Calculated properties

| crystal | space group | case | functional | result |
|---|---|---|---|---|
| Zr5NiSb3 | P63/mcm | (10-10) surface | RPA, on RPBE's structures | adsorption energy of CO in the RPA -1.74 eV |
| TiAuGa₂ (111) | P4/mmm, No. 123 | - | RPA, on RPBE's structures | adsorption energy of CO in the RPA -1.07 eV |
| Zr₂N (101) | P4₂/mnm, No. 136 | - | RPA, on RPBE's structures | adsorption energy of CO in the RPA -2.10 eV |
| Ir3Ge | I4/mcm | (101) surface | RPA, on RPBE's structures | adsorption energy of CO in the RPA -1.90 eV |
| BaCaNi (001) | P2₁/m, No. 11 | - | RPA, on RPBE's structures | adsorption energy of CO in the RPA -0.64 eV |
| Ti₄CN₃ (0001) | R3̄m, No. 166 | sites: 1 | RPA, on RPBE's structures | adsorption energy of CO in the RPA -1.99 eV |
| Th2Rh6H | Fm-3m | (111) surface | RPA, on RPBE's structures | adsorption energy of CO in the RPA -1.85 eV |
| Pd₅GeSb (112) | P4/mmm, No. 123 | - | RPA, on RPBE's structures | adsorption energy of CO in the RPA -1.09 eV |
| Mg₂Rh₃Si (010) | Cmmm, No. 65 | - | RPA, on RPBE's structures | adsorption energy of CO in the RPA -1.65 eV |
| TiNb₅C₄ (100) | C2/m, No. 12 | - | RPA, on RPBE's structures | adsorption energy of CO in the RPA -4.10 eV |
| Ti₄CO (001) | I4̄m2, No. 119 | sites: 2 | RPA, on RPBE's structures | adsorption energy of CO in the RPA -3.27 eV |
| Hf₂NbPb (110) | P4/mmm, No. 123 | sites: 2 | RPA, on RPBE's structures | adsorption energy of CO in the RPA -2.68 eV |
| Mg3Hf2In3 | Pmmm | (001) surface | RPA, on RPBE's structures | adsorption energy of CO in the RPA -2.32 eV |
| InGa2N3 | Cmc21 | (110) surface, sites: 1 | RPA, on RPBE's structures | adsorption energy of CO in the RPA -0.31 eV |
| ThSi2-type yttrium disilicide (112) | - | - | RPA, on RPBE's structures | adsorption energy of CO in the RPA -0.48 eV |
| Ga₂SiSe (110) | I4̄2d, No. 122 | sites: 1 | RPA, on RPBE's structures | adsorption energy of CO in the RPA -0.15 eV |
| Ti₂CuGa (111) | P4/mmm, No. 123 | - | RPA, on RPBE's structures | adsorption energy of CO in the RPA -1.45 eV |
| Zr₂Be₂Pb (010) | Cmmm, No. 65 | - | RPA, on RPBE's structures | adsorption energy of CO in the RPA -2.23 eV |
| La₂PbTe (110) | P4/mmm, No. 123 | sites: 2 | the study of adsorption in the RPA (on RPBE's orbitals and r2SCAN+rVV10's structures) | adsorption energy of CO in the RPA -0.36 eV; energy of CO on one atom less that at its best other site, in the RPA -0.20 eV |
| V₆SiC₄ (001) | Cmcm, No. 63 | - | RPA, on RPBE's structures | adsorption energy of CO in the RPA -1.82 eV |
| Zr₃ZnN (001) | Cmcm, No. 63 | - | RPA, on RPBE's structures | adsorption energy of CO in the RPA -2.49 eV |
| Ni2Ge | Pnma | (010) surface | RPA, on RPBE's structures | adsorption energy of CO in the RPA -1.06 eV |
| Er2Os2Al | Immm | (112) surface | RPA, on RPBE's structures | adsorption energy of CO in the RPA -2.49 eV |
| Pr₂N (0001) | R3̄m, No. 166 | - | RPA, on RPBE's structures | adsorption energy of CO in the RPA -1.72 eV |